Q: What does DFT (PBEsol) give for a (101) slab of ditantalum silicide (t ≈ 10 Å, outermost Si atoms replaced with Pb)?
A: The mean nearest-neighbour (NN) spacing is 2.600 Å, the separation of the outermost nuclei along the surface normal is 9.587 Å and the distance from a substituted site to the nearest host atom in the film is 2.849 Å.

Q: What does RPBE+D3 give for the AlCu(110) surface (space group P4/mmm) (7.9 Å slab) (remark: doubtful: it includes the strain energy of another functional's geometry)?
A: The surface energy γ is 1.69 J m⁻².

Q: What does DFT (PBEsol) give for the Be<sub>3</sub>Mn(111) surface (space group Pm-3m) (11.2 Å slab)?
A: The D(E) averaged from about 0.2 eV below to about 0.2 eV above E<sub>F</sub> is 0.518 states/eV per atom, the spin polarization near the Fermi level is 20.78 % and the largest single-site spin moment (m<sub>max</sub>) is 0.489 μB.

Q: What does r2SCAN+SOC give for La3Ag2Au2Sn4 (space group Imm2)?
A: The D(E) averaged from about 0.4 eV below to about 0.4 eV above E<sub>F</sub> is 0.260 states/eV per atom.

Q: What does PET-OMAD-S (machine-learned potential) give for the ZrWC<sub>2</sub>(11-20) surface (space group P-6m2) (7.6 Å slab)?
A: The surface energy γ is 2.68 J m⁻².

Q: What does DFT (PBEsol) give for the (010) surface of GaAl2P3 (space group Imm2) (11.6 Å film)?
A: The surface energy γ is 1.03 J m⁻².

Task: estimate the DFT-LDA result for ScGaIn<sub>2</sub>O<sub>6</sub> (space group R3).
Answer: Hill-averaged shear modulus G<sub>H</sub> 75.60 GPa, Young's modulus E in the Hill approximation 200.9 GPa, elastic stiffness c11 329.2 GPa, elastic stiffness c12 171.7 GPa, elastic stiffness c13 131.1 GPa and elastic stiffness c33 257.4 GPa

Q: What does r2SCAN meta-GGA give for the Pb<sub>5</sub>S<sub>3</sub>Se<sub>2</sub>(010) surface (space group Immm) (9.2 Å slab)?
A: The ionisation energy is 4.61 eV.

Task: estimate the DFT (PBE) result for the theta-aluminium oxide(100) surface (5.8 Å slab).
Answer: surface energy γ 0.56 J m⁻²
When Al2O3 (phase not stated) is measured, the mean surface energy is 0.905 J/m² (face).

Task: estimate the DFT (PBE) result for the Ni<sub>3</sub>Ga<sub>2</sub>Sb<sub>2</sub>(001) surface (space group C2/m) (5.1 Å slab).
Answer: mean nearest-neighbour (NN) spacing 2.459 Å, vertical distance between the film's topmost and bottommost nuclei 3.507 Å and shortest nearest-neighbor distance 2.397 Å

Task: estimate the DFT (PBE) result for the Nb<sub>3</sub>CN<sub>2</sub>(11-20) surface (space group P-6m2) (4.5 Å slab).
Answer: D(E) averaged from about 0.2 eV below to about 0.2 eV above E<sub>F</sub> 0.853 states/eV per atom

Task: estimate the DFT (PBE) result for the point defect V<sub>As</sub><sup>0</sup> (site 3 of 4) in Al<sub>6</sub>PAs<sub>4</sub>Sb (space group P3m1) (periodic cell with 48 atoms).
Answer: mean radial displacement of the defect's first coordination shell (positive outward) -0.266 Å and largest host-atom relaxation distance 0.621 Å